DFT results

Calculations on an In–Fe defect pair (In_Ga–Fe_Ga) in beta-gallia (C2/m) (charge +1, spin 2, on the Ga site with 6 O at a mean 2.00 Å and the Ga site with 6 O at a mean 2.00 Å, about C1 symmetry, nucleus: Fe with 6 O at 1.82 to 2.10 Å, part of the defect and with the most spin) with DD-PBE0 on HSE06 geometries (remark: transition-metal guests' couplings missed their lab check; the ground state is unsure; the orbital term is left out, and may be large) yield an isotropic ⁵⁷Fe hyperfine coupling a of -17.3 MHz and an axial ⁵⁷Fe hyperfine coupling b (A∥ = a + 2b) of 3.12 MHz.

With DD-PBE0 on HSE06 geometries, we obtain for Fe at the La position in hexagonal lanthanum(III) oxide (charge +2, spin 7/2, about Cs symmetry, nucleus: Fe with 4 O at 1.91 Å, part of the defect and with the most spin) (remark: transition-metal guests' couplings missed their lab check; the orbital term is left out, and may be large) an isotropic ⁵⁷Fe hyperfine coupling a of -12.6 MHz and an axial ⁵⁷Fe hyperfine coupling b (A∥ = a + 2b) of -0.03 MHz.

With r²SCAN on HSE06 geometries, we obtain for a Fe–B defect pair (Fe_Ga–B_Ga) in wurtzite gallium(III) nitride (P63mc) (charge +1, spin 3, about C1 symmetry, nucleus: Fe with 4 N at 1.94 to 2.06 Å, part of the defect and with the most spin) (remark: transition-metal guests' couplings missed their lab check; a state with opposed spins is lower; not HSE06's ground state; the orbital term is left out, and may be large) an isotropic ⁵⁷Fe hyperfine coupling a of -9.00 MHz and an axial ⁵⁷Fe hyperfine coupling b (A∥ = a + 2b) of -0.17 MHz.